First-principles data

We ran transition-state theory on HSE06-D3(BJ)//r2SCAN+rVV10 with a ωB97M-V cluster correction on the etch step H2O2(g) → H2O (near the surface, with no covalent bond to it) + O (on the site's own Si and its neighbour Si), with the surface's Si-Si parted (the first reaction of H2O2 near the Si-Si back bond of (*O)(*Si)(*SiH)SiH; O inserted in one of its back bonds) on Si(100)-(2×1) passivated with one H per dimer atom (two per dimer) (1.18 nm² cell) (remark: r2SCAN+rVV10 missed its lab check on barriers; another bond may react more easily) and found that its log10 of the rate of crossing the barrier in s⁻¹ (from the gas at 1 Torr, per free site, 25 °C) is -12.0, its log10 of the rate of crossing the barrier in s⁻¹ (from the gas at 1 Torr, per free site, 250 °C) is -5.9, its log10 of the rate of crossing the barrier in s⁻¹ (from the gas at 1 Torr, per free site, 600 °C) is -2.4, its log10 of the rate constant of crossing the barrier in s⁻¹ (from the adsorbed state, 25 °C) is -6.5, its log10 of the rate constant of crossing the barrier in s⁻¹ (from the adsorbed state, 250 °C) is 1.6 and its log10 of the rate constant of crossing the barrier in s⁻¹ (from the adsorbed state, 600 °C) is 5.9.
We ran transition-state theory on r2SCAN+rVV10 on the reaction O-H* + WF6 → O-WF5* + HF (first ligand exchange) on amorphous SiO2 with a surface OH density of 4.1 nm⁻² (1.45 nm² cell) (remark: this method missed its lab check on barriers; one patch of a glass that a learned potential made; the products lie above the transition state) and found that its log10 of the rate of crossing the barrier in s⁻¹ (from the gas at 1 Torr, per free site, 100 °C) is 0.9, its log10 of the rate of crossing the barrier in s⁻¹ (from the gas at 1 Torr, per free site, 200 °C) is 0.9, its log10 of the rate of crossing the barrier in s⁻¹ (from the gas at 1 Torr, per free site, 300 °C) is 1.0, its log10 of the rate of crossing the barrier in s⁻¹ (from the gas at 1 Torr, per free site, 400 °C) is 1.0, its log10 of the rate constant of crossing the barrier in s⁻¹ (from the adsorbed state, 100 °C) is 4.6 and its log10 of the rate constant of crossing the barrier in s⁻¹ (from the adsorbed state, 200 °C) is 6.1.